Simulation summary

According to HSE06 ΔSCF on r2SCAN+rVV10 geometries, a surface Zn atom (bonded to 4 O; 3.5 Å below the adsorbate-free surface's top heavy atom; one of 2 alike) beside reacted AlEt3 (split into C4H10Al (on O) and C2H5 (on Ga)) on amorphous InGaZnO₄ with a surface OH density of 6.9 nm⁻² (0.86 nm⁻² coverage) (remark: its lab check passed, but had no case like this; one small patch, and a learned potential made the glass; the surface is metastable, as it has a lower form; other products may be lower) has a core-level Zn 2p3/2 binding-energy shift (relative to the substrate's own line) of 0.24 eV.
According to HSE06 ΔSCF on r2SCAN+rVV10 geometries, a surface Zn atom (bonded to 3 O, and to N of the adsorbate; 0.7 Å below the adsorbate-free surface's top heavy atom) beside the adsorbed product of the step O-H* + Zr(NMe2)4 → O-Zr(NMe2)3* + HNMe2 on hydroxyl-covered wurtzite-type ZnO(0001) bearing 5.6 bridge-bonded OH groups per square nanometer (0.92 nm⁻² coverage) (remark: its lab check passed, but had no case like this; the slab has an unscreened polarization field; the slab's own field lowers the top's lines by roughly 0.2 eV against the substrate's; the product may have lower forms) has a core-level Zn 2p3/2 binding-energy shift (relative to the substrate's own line) of 0.04 eV.